{"formula": "HfTiZnGa", "sg": "I4̄m2, No. 119", "xc": "r2SCAN", "EFG tensor eigenvalue Vzz for Hf [×10²¹ V/m²]": 9.71, "EFG asymmetry parameter η at the Hf site": 0.25, "absolute value of the nuclear quadrupole coupling constant of hafnium [MHz]": 792, "position of the highest-frequency peak in the hafnium NQR spectrum [MHz]": 169, "EFG tensor eigenvalue Vzz for Ti [×10²¹ V/m²]": 2.87, "EFG asymmetry parameter η at the Ti site": 0.22}
{"formula": "BaAu₄Al₈Si", "sg": "I4/mmm, No. 139", "xc": "r2SCAN", "real part of the dielectric constant at a wavelength of 633 nm": -0.05, "Im(ε) at 633 nm": 8.5}
{"formula": "KNa2P3O9", "sg": "P-1", "xc": "r2SCAN", "shear modulus [GPa]": 17.3, "E-modulus [GPa]": 44.3, "transverse contraction ratio": 0.28, "volumetric mass density [g/cc]": 2.69, "inverse volume compressibility [GPa]": 33.0, "A^U": 0.98}
{"formula": "CoPdP", "sg": "P4/nmm, No. 129", "xc": "r2SCAN", "PDOS(EF) of cobalt 3d orbitals per eV per atom of Co": 0.37, "PDOS(EF) of palladium 4d orbitals per eV per atom of Pd": 0.13, "PDOS(EF) of phosphorus 3p orbitals per eV per atom of P": 0.12}